Calculated properties

We ran r2SCAN on cleavage fracture on a (10-10) plane decorated with S_N substitutional defects in AlN (space group #186) (wurtzite, 1.62 S atoms/nm² (1 per 4 primitive surface cells), charge-neutral supercell, cleavage across an interlayer spacing of 1.79 Å, both faces terminated by Al and N, S in the bulk before cleavage) and found that its QTAIM atomic charge q(S) is -1.68 e, its nearest S–Al separation is 2.206 Å, its local magnetic moment on S is 0.00 μB and its out-of-plane expansion at the sheet is 0.12 Å.